Within DD-r²SCANH, calcium fluoride (Pnma, No. 62) is found to have a DD-r²SCANH Eg(min. direct) − Eg(fundamental) of 0.00 eV.
Within DD-r²SCANH with spin-orbit coupling, GaScO3 (P63cm, No. 185) is found to have a DD-r²SCANH Eg(min. direct) − Eg(fundamental) of 0.12 eV.
In2Mg3S6 (C2/m, No. 12) was studied in DD-r²SCANH with spin-orbit coupling, where its DD-r²SCANH Eg(min. direct) − Eg(fundamental) equals 0.37 eV.
silver(I) molybdate (P-1, No. 2) was studied in DD-r²SCANH with spin-orbit coupling, where its DD-r²SCANH Eg(min. direct) − Eg(fundamental) equals 0.05 eV.
V2ErNa3O8 (P21/c, No. 14) was studied in DD-r²SCANH (remark: 4f levels left out), where its DD-r²SCANH Eg(min. direct) − Eg(fundamental) equals 0.06 eV.
WTaCsO6 (Ima2, No. 46) was studied in DD-r²SCANH with spin-orbit coupling, where its DD-r²SCANH Eg(min. direct) − Eg(fundamental) equals 0.17 eV.
GaHo3S6 (Cmc21, No. 36) was studied in DD-r²SCANH (remark: 4f levels left out), where its DD-r²SCANH Eg(min. direct) − Eg(fundamental) equals 0.02 eV.
Within DD-r²SCANH with spin-orbit coupling, SrO3 (Aea2, No. 41) is found to have a DD-r²SCANH Eg(min. direct) − Eg(fundamental) of 0.00 eV.
silver thioarsenate (Pmn21, No. 31) was studied in DD-r²SCANH with spin-orbit coupling, where its DD-r²SCANH Eg(min. direct) − Eg(fundamental) equals 0.00 eV.
AgHg2GaS4 (I-42m) was studied in DD-r²SCANH with spin-orbit coupling, where its DD-r²SCANH Eg(min. direct) − Eg(fundamental) equals 0.00 eV.
ordered AgInSe1.5S0.5 (C2, No. 5) was studied in DD-r²SCANH with spin-orbit coupling, where its DD-r²SCANH Eg(min. direct) − Eg(fundamental) equals 0.00 eV.
Within DD-r²SCANH with spin-orbit coupling, TaAlSrBaO6 (F-43m, No. 216) is found to have a DD-r²SCANH Eg(min. direct) − Eg(fundamental) of 0.00 eV.
Within DD-r²SCANH, SrEr2O4 (Pnma) (remark: 4f levels left out) is found to have a DD-r²SCANH Eg(min. direct) − Eg(fundamental) of 0.00 eV.
Zn2SrO3 (Pnma, No. 62) was studied in DD-r²SCANH with spin-orbit coupling, where its DD-r²SCANH Eg(min. direct) − Eg(fundamental) equals 0.00 eV.
Within DD-r²SCANH with spin-orbit coupling, ordered CdTe0.8S0.2 (R3m, No. 160) is found to have a DD-r²SCANH Eg(min. direct) − Eg(fundamental) of 0.00 eV.
Within DD-r²SCANH with spin-orbit coupling, α-molybdenum(VI) oxide (Pnma, No. 62) is found to have a DD-r²SCANH Eg(min. direct) − Eg(fundamental) of 0.96 eV.